Simulation summary

According to AM05, KCsSb2STe2Se (P1, no. 1) has a mixing enthalpy with respect to P1 K2Sb2STe2Se and P1 Cs2Sb2STe2Se of -2.363 meV/atom.